Simulation summary

[HISS] W2Nb2CN3 in Amm2: calculated energy band gap = 0.00 eV
[QSGW] H2HgF4 in C2/m, at 6 GPa: calculated energy band gap = 7.24 eV